Computed values

crystal & symmetry & system & method & vacuum work function [eV] \\
\hline
Zr$_{2}$NiAs$_{2}$ & P6$_{3}$/mmc & (11$\bar{2}$8) face, nonmagnetic calculation & r2SCAN+rVV10 & 3.92 \\
Mg$_{6}$GaSn$_{2}$ & Immm & (0 1 5) face & r2SCAN & 3.94 \\